First-principles data

GGA-PBEsol predicts that the band of the bend of OH bonded to Hf (mixed with the torsion of OH bonded to Si; one mode per cell) at the reacting site before the step O-HfCl2(OH)* + H2O → O-HfCl(OH)2* + HCl (earlier: HfCl4 binds at O-H and loses Cl as HCl, then H2O replaces the grafted group's Cl with OH, releasing HCl) on hydroxylated (101) face of α-cristobalite SiO₂ with 4.9 OH nm⁻² present as single silanols (in-plane cell area of 1.6 nm²) (remark: such values missed their lab check in r2SCAN+rVV10) has a wave number (harmonic) of 633 cm⁻¹.